DFT results

formula  space group  case  theory  remark  result
Hf3ZrSe8  -  sheet, +6% uniaxial strain along a shortest lattice vector  DFT (r2SCAN)  -  E$_{vac}$ − E$_{CBM}$ 5.00 eV
monoclinic lithium zirconate  C2/c, #15  (001) plane strained biaxially by +1.5%  DFT (PBE)  doubtful  directional harmonic mean hole mass ⟨1/m$_h$*⟩⁻¹ 1.515 m0
In5NP3As  Cc  Cc order with 42% unlike pairs  DFT (PBE)  -  energy relative to the Cm ordering -1.407 meV per atom
CuAu-I ordered In$_{0.5}$Ga$_{0.5}$As  P-4m2, #115  -  DFT (r2SCAN)  -  frequency of the lowest Γ-point optical mode (negative values denote imaginary frequencies) 63.24 1/cm
tetragonal NbO$_5$Ta  I4mm, #107  -  DFT (PBEsol)  -  heat of formation -2.66 eV per atom
rhombohedral C$_4$Hf$_4$OZr  R3m, #160  +1.6% [1-100] uniaxial strain, lateral dimensions fixed  optB88-vdW  -  density of states within about 0.2 eV of the Fermi energy 0.278 states/eV per atom
rhombohedral CuGaInO$_4$  R3m, #160  -  DFT (LDA)  -  magnetization M 0.15 μB per atom
tetragonal B$_2$GeMg$_2$Ni$_5$  P4/mbm, #127  -  DFT (PBE)  -  unit-cell edge length a 8.711 Å; cell length c 2.943 Å
orthorhombic Ni$_2$RuSi$_8$Ti  Cmmm, #65  -  revPBE  -  density of states within about 0.4 eV of the Fermi energy 0.319 states/eV per atom
orthorhombic AsGa$_4$N$_3$  Pmm2, #25  shear strain of +0.75% between the [010] and [100] directions  DFT (PBE)  -  density of states within about 0.2 eV of the Fermi energy 0.087 states/eV per atom; elastic strain energy 0.126 meV per atom; stress in shear 0.379 GPa
Fe5CdO8  F-43m  -  DFT (PBE)  -  unit-cell edge length a 8.626 Å; calculated density 5.377 g cm⁻³; mean NN distance 1.998 Å; min. Cd–1NN distance 2.116 Å; maximum first-shell Cd–neighbour separation r$_{max}$ 2.116 Å
Hg2PI  R3m  -  PBE+D3  doubtful: it includes the strain energy of another functional's geometry  heat of formation -0.10 eV per atom